When Cr on Al's site in wurtzite AlN in P63mc (charge +1, spin 1, about C3v symmetry, nucleus: N with 1 Cr at 1.89 Å and 3 Al at 1.93 Å, 1.89 Å from the atom with the most spin) is calculated with HSE06, the ¹⁴N isotropic hyperfine coupling constant is -3.80 MHz, the ¹⁴N anisotropic hyperfine constant b (A∥ = a + 2b) is -1.20 MHz, the ¹⁴N quadrupole coupling constant e²qQ/h is 0.86 MHz, the electric field gradient asymmetry parameter is 0.00, the spin density integrated over the atom's Voronoi cell is -0.006 electrons and the integrated s spin density inside the atomic PAW sphere is -0.003 electrons.